First-principles data

[BEEF-vdW] monoclinic Zr2ScIr6Co3 (C2/m) (remark: doubtful: the cell and its end members may not have kept one structure): formation energy referenced to the P4/mmm phases of ZrIr2Co and ScIr2Co = 4.451 meV/atom